First-principles data

formula; case; method; remark; ¹⁷O quadrupolar coupling constant C_Q [MHz]
InGaZnO4 (amorphous); O atom (bonded to 1 In and 2 Ga at 1.89 to 2.13 Å), defect-free quenched configuration #6; r2SCAN with semicore states; "such values missed their lab check; a learned potential made the glass"; -4.02